Computed values

| formula | case | theory | remark | result |
|---|---|---|---|---|
| H2* dissociation to 2 H* on CHC/Rh(111) at a coverage of 4.0 CHC/nm² | 1.01 nm² cell | harmonic transition-state theory on r2SCAN+rVV10//rev-vdW-DF2 | the same calculation in rev-vdW-DF2 missed its lab check on clean surfaces' barriers; the surface itself rearranges; an adsorbed state may be short-lived; the slab's lower magnetic state isn't used | log10 of the forward rate coefficient in s⁻¹ at 200 °C 13.0; log10 of the forward rate coefficient in s⁻¹ at 300 °C 13.1; log10 of the forward rate coefficient in s⁻¹ at 400 °C 13.1 |
| surface reaction Ir(cyclo[C(CH2CH2)CHCHCHCH])(cod)(ads) → Ir(cod)(ads) + cyclo[C(CH2CH2)CHCHCHCH](ads) on Ir(100) | cod: 1,5-cyclooctadiene | harmonic transition-state theory on rev-vdW-DF2 | this method missed its lab check on barriers; an adsorbate's ring lies on the surface, and has nearly left its metal; close to its periodic image, so may depend on the cell's size; the barrier may be far too high, as the path may not begin at the reactant's lowest pose; no saddle, as the path falls straight to the products | log10 of the forward rate coefficient in s⁻¹ at 200 °C 6.9; log10 of the forward rate coefficient in s⁻¹ at 300 °C 7.9; log10 of the forward rate coefficient in s⁻¹ at 400 °C 8.6 |
| the reaction Co(CO)2(NO)* → Co(CO)2* + NO* on Co/Si-terminated CoSi2(110) | - | harmonic transition-state theory on rev-vdW-DF2 | this method missed its lab check on barriers | log10 of the forward rate coefficient in s⁻¹ at 200 °C 7.3 |
| the reaction HCN* → CN* + H* on Al-terminated NiAl(100) | - | harmonic transition-state theory on r2SCAN+rVV10//rev-vdW-DF2 | the same calculation in rev-vdW-DF2 missed its lab check on barriers | log10 of the forward rate coefficient in s⁻¹ at 200 °C 2.8; log10 of the forward rate coefficient in s⁻¹ at 300 °C 4.8; log10 of the forward rate coefficient in s⁻¹ at 400 °C 6.1; log10 kb (s⁻¹ per site, unit coverages) at 300 °C 4.8; log10 of the reactive sticking probability at 300 °C 0.0 |
| the reaction Ru(acac)2(CO)2* → Ru(acac)(CO)2* + acac* on Ru(10-11) | acac: acetylacetonate | harmonic transition-state theory on optB88-vdW//rev-vdW-DF2 | the same calculation in rev-vdW-DF2 missed its lab check on barriers | log10 of the forward rate coefficient in s⁻¹ at 200 °C 11.2; log10 of the forward rate coefficient in s⁻¹ at 300 °C 11.5; log10 of the forward rate coefficient in s⁻¹ at 400 °C 11.7; log10 kb (s⁻¹ per site, unit coverages) at 300 °C 0.5; log10 of the reactive sticking probability at 300 °C 0.0 |
| reaction Mo(CH2CHCH2)Cp(CO)2* → Mo(CH2CHCH2)Cp(CO)* + CO* on Mo(110) precovered with 9.1 CO per nm² | 1.75 nm² cell | harmonic transition-state theory on r2SCAN+rVV10//rev-vdW-DF2 | the same calculation in rev-vdW-DF2 missed its lab check on clean surfaces' barriers; may be too fast, as any rise to the separated fragments isn't counted | log10 of the forward rate coefficient in s⁻¹ at 200 °C -1.6; log10 of the forward rate coefficient in s⁻¹ at 300 °C 1.1; log10 of the forward rate coefficient in s⁻¹ at 400 °C 3.0 |
| *MoCl5 + *SiI3 → *MoCl4 + *SiClI3 on Si-terminated Mo5Si3(110) | - | harmonic transition-state theory on optB88-vdW//rev-vdW-DF2 | the same calculation in rev-vdW-DF2 missed its lab check on barriers; the saddle has no imaginary mode on a rigid slab; further bonds break past the saddle | log10 of the forward rate constant in site⁻¹ s⁻¹ at 200 °C and unit coverages 2.5; log10 of the forward rate constant in site⁻¹ s⁻¹ at 300 °C and unit coverages 4.2; log10 of the forward rate constant in site⁻¹ s⁻¹ at 400 °C and unit coverages 5.4 |
| step Pt(CH2CHCH2)* + H* ⟶ CH3CHCH2* + Pt* on the Pt(111) slab | - | harmonic transition-state theory on rev-vdW-DF2 | this method missed its lab check on barriers; the saddle is only one stage's, and another may be higher; DFT didn't follow the whole path | log10 of the forward rate constant in site⁻¹ s⁻¹ at 200 °C and unit coverages 2.5; log10 of the forward rate constant in site⁻¹ s⁻¹ at 300 °C and unit coverages 4.3; log10 of the forward rate constant in site⁻¹ s⁻¹ at 400 °C and unit coverages 5.6; log10 kb (s⁻¹ per site, unit coverages) at 300 °C 9.6 |
| splitting of Al(CH2CHCH2)* into Al* and CH2CHCH2* on the Al-terminated (10-11) facet of Ni2Al3 | - | harmonic transition-state theory on RPBE//rev-vdW-DF2 | - | log10 of the forward rate coefficient in s⁻¹ at 200 °C 4.6; log10 of the forward rate coefficient in s⁻¹ at 300 °C 6.0; log10 of the forward rate coefficient in s⁻¹ at 400 °C 6.9; log10 kb (s⁻¹ per site, unit coverages) at 300 °C 0.7 |
| reaction Al(iPr-amd)* → Al* + iPr-amd* on Al/Cu-terminated η2-CuAl(001) (axes b < c < a) | iPr-amd: N,N'-diisopropylacetamidinate | harmonic transition-state theory on r2SCAN+rVV10//rev-vdW-DF2 | the same calculation in rev-vdW-DF2 missed its lab check on barriers | log10 of the forward rate coefficient in s⁻¹ at 200 °C 4.1; log10 of the forward rate coefficient in s⁻¹ at 300 °C 5.6; log10 of the forward rate coefficient in s⁻¹ at 400 °C 6.6; log10 kb (s⁻¹ per site, unit coverages) at 300 °C 2.6 |
| CoCl2* + H* → CoCl* + HCl* on Co/Si-terminated CoSi(100) with 15.4 H/nm² precoverage | 1.17 nm² cell | harmonic transition-state theory on optB88-vdW//rev-vdW-DF2 | the same calculation in rev-vdW-DF2 missed its lab check on clean surfaces' barriers; no saddle, and the path may rise further | log10 of the forward rate constant in site⁻¹ s⁻¹ at 200 °C and unit coverages -1.8; log10 of the forward rate constant in site⁻¹ s⁻¹ at 300 °C and unit coverages 0.9; log10 of the forward rate constant in site⁻¹ s⁻¹ at 400 °C and unit coverages 2.9 |
| loss of a C atom from CNH* to the Al/Ru-terminated RuAl(110) surface, leaving NH* + C* | - | harmonic transition-state theory on rev-vdW-DF2 | this method missed its lab check on barriers | log10 of the forward rate coefficient in s⁻¹ at 200 °C 1.6; log10 of the forward rate coefficient in s⁻¹ at 300 °C 3.3; log10 of the forward rate coefficient in s⁻¹ at 400 °C 4.6; log10 kb (s⁻¹ per site, unit coverages) at 300 °C -1.1 |
| splitting of surface-bound NbI5 into adsorbed NbI4 and one iodine adatom on the silicon-terminated (10-12) face of NbSi2 precovered with 9.8 hydrogen atoms per square nanometer | 1.53 nm² cell | harmonic transition-state theory on r2SCAN+rVV10//rev-vdW-DF2 | the same calculation in rev-vdW-DF2 missed its lab check on clean surfaces' barriers; the surface itself rearranges; the layer rearranges into a higher form than its reference, and a lower one may exist; may be too fast, as any rise to the separated fragments isn't counted | log10 of the forward rate coefficient in s⁻¹ at 200 °C 10.5; log10 of the forward rate coefficient in s⁻¹ at 300 °C 10.8; log10 of the forward rate coefficient in s⁻¹ at 400 °C 11.1 |